Calculations on half-Heusler MgNiBi in F-43m, no. 216 with PET-OMAD-S (machine-learned potential) yield a bulk modulus K of 72 GPa.
Calculations on NbRu2Al in Fm-3m with DFT-PBEsol yield a bulk modulus K of 251 GPa.
With DFT-PBEsol, we obtain for fluorite CdF<sub>2</sub> a bulk modulus K of 110 GPa. In the lab, it shows a bulk modulus of 105.4 GPa (fluorite, 295 K, adiabatic, ultrasonic pulse).
With DFT-PBEsol, we obtain for tetragonal La-Bi compound La<sub>2</sub>Bi in I4/mmm, no. 139 a bulk modulus K of 53 GPa.